DFT results

RP-phase Sr2TiO4, stress-free, space group I4/mmm, the ideal Ruddlesden-Popper cell's axes a ≤ b, single domain at 0 K and fixed strain
functional: r2SCAN+rVV10 with its own Born charges and ε∞
remark: this method missed its lab check
total (electronic + ionic) dielectric constant along a: 67.1
zero-frequency dielectric constant for E ∥ b: 67.1
εc(0): 18.2